monoclinic hafnium(IV) oxide, point defect Rh_i, spin state with total moment 0 μB for defect charge +3 and 1 μB for defect charge +2 | HSE (remark: a lower electronic state was found; the host also self-traps holes; such energies were too low in their lab check) | vertical photoionization energy (hole release from charge +3): 3.57 eV